Simulation summary

Q: What does r²SCAN+D3(BJ)-ATM give for BaSr2Pd2 (110) (space group Cmc21) (13.2 Å thick film)?
A: The density of states within about 0.2 eV of the Fermi level is 0.485 states/eV per atom.

Task: estimate the PET-OMAD-S (machine-learned potential) result for ZrTi2MoGe8 (space group C222).
Answer: volume 15.8 Å³/atom

Task: estimate the HSE06 result for Ru3Al2B2 (100) (space group Cmmm) (6.0 Å thick film).
Answer: density of states within about 0.2 eV of the Fermi level 0.207 states/eV per atom

Task: estimate the LDA result for D019 MoCo3 (space group P63/mmc).
Answer: density of states within about 0.4 eV of the Fermi level 0.958 states/eV per atom and largest spin moment on one atom 0.002 μB

Measurements on Bi2Se3 (tetradymite type, R-3m) find a formation enthalpy of -140 kJ/mol (273 K).
Q: What does HSE06 give for Bi2Se3 (space group P21/m)?
A: The formation energy is -0.39 eV/atom.

Q: What does PBEsol give for Ga4P3Sb (space group Cm)?
A: The formation energy is -0.29 eV/atom.

Task: estimate the r²SCAN result for InGa2Sn (100) (space group P4/nmm) (7.4 Å thick film).
Answer: work function 4.05 eV

Q: What does HSEsol give for a neutral H interstitial in TaNb7N5 (space group Amm2) (26-atom cell)?
A: The density of states within about 0.4 eV of the Fermi level is 0.435 states/eV per atom.

Q: What does r²SCAN+D3(BJ)-ATM give for Ga5AlP4As2 (010) (space group Cm) (17.5 Å thick film)?
A: The ionization energy is 5.48 eV.

Task: estimate the HSE06 result for Mg3In2Ga (010) (space group Cmmm) (20.4 Å thick film).
Answer: theoretical band gap 0.00 eV

Q: What does HSE06 give for a film, in (10-10) orientation, of Hf6CuTe2 (ca. 13 Å thick, in the ordered crystal's own setting, outermost Hf sites occupied by Ti)?
A: The net magnetic moment is 0.24 μB/atom.

Q: What does PBEsol give for S substituting for O in Ca6In2O (space group Fm-3m) (1 out of 4) (remark: doubtful)?
A: The density of states within about 0.4 eV of the Fermi level is 0.716 states/eV per atom.